rev-vdW-DF2 predicts that the decomposition of surface-bound NH₃ to surface-bound NH₂ and H on Rh(211) with 9.4 coadsorbed NH per nm² (1.07 nm² cell) (remark: this method missed its lab check on clean surfaces' barriers) has an activation energy from the adsorbed reactant of 1.20 eV, a reverse barrier referenced to the products adsorbed separately of 1.15 eV and a transition-state energy referenced to the vapor-phase reactant of 0.68 eV.
r²SCAN+rVV10//rev-vdW-DF2 gives Ru(CO)₅(a) → Ru(CO)₄(a) + CO(a) on Ru(0001) precovered with 7.5 × 10¹⁴ NH/cm² (1.59 nm² cell) (remark: the same calculation in rev-vdW-DF2 missed its lab check on clean surfaces' barriers; a ligand is bound by another atom than usual; an adsorbed state may be short-lived; it may split as it lands; the layer has a lower arrangement that the search missed) an activation energy from the adsorbed reactant of 0.10 eV.
optB88-vdW//rev-vdW-DF2 gives the reaction Ir(MeCp)* → Ir(cyclo[C(CH2)CHCHCHCH])* + H* on Ir(100) (remark: the same calculation in rev-vdW-DF2 missed its lab check; the barrier may be too low, as DFT didn't follow the whole path) an activation energy from the adsorbed reactant of 0.75 eV.